With r²SCAN, we obtain for a substitutional Mo impurity at the vanadium site in ZrNbV4 (F-43m, no. 216) (substitution level 1/16) a lattice parameter a of 7.251 Å, an average distance from the dopant site to its 6 nearest neighbors of 2.564 Å and a relative change in volume per atom of 0.816 %. Calculations on Cd4SnS3Te2 (R3m, no. 160) with r²SCAN yield a lattice parameter a of 4.085 Å, a lattice parameter c of 49.93 Å, a D_calc of 6.349 g/cm^3, a mean NN distance of 2.836 Å and a shortest interatomic distance d_min of 2.746 Å. With r²SCAN, we obtain for a substitutional I impurity at the Se site (site 2 of 2) in Y8GaSe4S3 (R-3m, no. 166) (substitution level 1/8) a lattice parameter a of 8.044 Å, a lattice parameter c of 20.18 Å, an average distance from the dopant site to its 6 nearest neighbors of 3.137 Å and a relative change in volume per atom of 1.554 %. Calculations on a substitutional I impurity at the Te site (4-fold site) in Hf3PTe3 (P2_1/m, no. 11) (substitution level 1/12) with r²SCAN yield a lattice parameter a of 8.007 Å, a lattice parameter b of 3.915 Å, a lattice parameter c of 11.26 Å, an average distance from the dopant site to its 4 nearest neighbors of 3.081 Å and a relative change in volume per atom of 1.009 %. With r²SCAN, we obtain for a substitutional Mg impurity at the Si site in ZnSiO3 ilmenite (substitution level 1/14) a lattice parameter a of 4.781 Å, a lattice parameter c of 13.72 Å, an average distance from the dopant site to its 6 nearest neighbors of 2.015 Å and a relative change in volume per atom of 0.993 %. With r²SCAN, we obtain for CaPb (P4/mmm, no. 123) a lattice parameter a of 3.593 Å, a lattice parameter c of 4.580 Å, a D_calc of 6.945 g/cm^3, a mean NN distance of 3.420 Å and a shortest interatomic distance d_min of 3.420 Å. With r²SCAN, we obtain for ordered W0.5Mo0.5Al (P4mm, no. 99) a lattice parameter a of 3.230 Å, a lattice parameter c of 5.858 Å, a D_calc of 9.066 g/cm^3, a mean NN distance of 2.689 Å and a shortest interatomic distance d_min of 2.662 Å. Calculations on 1T-ZrSe2 (P-3m1) with r2SCAN+D3(BJ) yield a lattice parameter a of 3.785 Å, a lattice parameter c of 6.169 Å, a D_calc of 5.405 g/cm^3, a mean NN distance of 2.689 Å and a Zr–neighbour distance averaged over the 6 closest atoms of 2.689 Å. Experimentally, ZrSe2 (P-3m1) has a = 3.79, c = 6.18 Å (CdI2 type) and a density of 5.48 g/cm³ (hexagonal). With GGA-PBEsol, we obtain for Ba2PdGa2 (C2/m, no. 12) a lattice parameter a of 12.34 Å, a lattice parameter b of 4.348 Å, a lattice parameter c of 11.76 Å, a D_calc of 6.130 g/cm^3, a mean NN distance of 2.890 Å and a ∠(a, c) of the conventional cell of 116.6 deg. Calculations on MgHgSeTe (Pmm2, no. 25) with GGA-PBEsol yield a lattice parameter a of 4.451 Å, a lattice parameter b of 4.472 Å and a lattice parameter c of 6.151 Å. With GGA-PBEsol, we obtain for Ga2AlN2P (P3m1) a lattice parameter a of 3.349 Å and a lattice parameter c of 8.488 Å. Calculations on In2GaAl3Sb6 (P3m1, no. 156) with r²SCAN yield a lattice parameter a of 4.454 Å and a lattice parameter c of 21.83 Å.